Calculated properties

Q: What does DFT-r2SCAN give for a (12-2)-oriented HfZrO surface (space group #14)?
A: The work function φ is 3.4 eV.

Task: estimate the DFT-r2SCAN result for a (21-32)-oriented YbHg2 surface (space group #191).
Answer: work function φ 3.4 eV

Q: What does DFT-r2SCAN give for a (331)-oriented ScNi2 surface (space group #227) (no spin)?
A: The work function φ is 3.6 eV.

Q: What does DFT-PBEsol give for a (110)-oriented A15 Mo3Ir surface?
A: The work function φ is 4.4 eV.

Q: What does DFT-r2SCAN give for a (110)-oriented Pt7In surface (space group #225)?
A: The work function φ is 5.0 eV.

Task: estimate the r2SCAN+rVV10 result for a (001)-oriented Cs3In2Sb2 surface (space group #71).
Answer: work function φ 1.6 eV

Task: estimate the r2SCAN+rVV10 result for a (01-15)-oriented Bi8Se3 surface (space group #166).
Answer: work function φ 4.1 eV

Task: estimate the DFT-r2SCAN result for a (0001)-oriented Mg3Pd surface (space group #194).
Answer: work function φ 3.3 eV

Q: What does DFT-r2SCAN give for a (0001)-oriented anti-CdI2-type dititanium oxide surface?
A: The work function φ is 4.5 eV.

Task: estimate the DFT-r2SCAN result for a (210)-oriented SrPtIn surface (space group #62).
Answer: work function φ 3.2 eV

Q: What does DFT-r2SCAN give for a (31-1)-oriented Hf2Zr2N3 surface (space group #12)?
A: The work function φ is 2.9 eV.

Task: estimate the DFT-r2SCAN result for the (201) surface of Sc4Pd2In5 (space group Pbam).
Answer: work function φ 4.0 eV